Computed values

InGaZnO₄ (amorphous, quench rate = 3 K/ps), O atom (bonded to 4 Zn at 1.89 to 2.10 Å), no defects, quench #5 by r2SCAN meta-GGA (remark: such values missed their lab check; a learned potential made the glass) → quadrupole coupling C_Q of ¹⁷O -1.68 MHz, field-gradient asymmetry η 0.72